1. a-Al2O3 with an OH site density of 7.2 sites/nm², reaction O-H* + SiH3(nBu) → O-SiH2(nBu)* + H2 (SiH3(nBu) = butylsilane), 1.11 nm² supercell, gas pressure 10 Pa: transition-state theory on r2SCAN+rVV10 (remark: this method missed its lab check on sticking probabilities; a higher saddle may lie on the way; one patch of a glass that a learned potential made; the slab has a lower form) lg(k_rev/s⁻¹), T = 250 °C -1.7, lg of the reactive collision probability at the surface at 250 °C -6.8
2. N vacancy near the pseudomorphic Al0.25Ga0.75N/GaN(0001) interface, 6.1 Å into the Al0.25Ga0.75N from interface 1, the Ga-face (0001) of GaN against Al0.25Ga0.75N, site bonded to 1 Al + 3 Ga: HSE06 (remark: one site in one model; this method missed its lab check) Fermi level position above the Al0.25Ga0.75N VBM where the stable charge state changes between +1 and 0 3.31 eV, trap depth below the Al0.25Ga0.75N conduction band edge, +1/0 transition 0.41 eV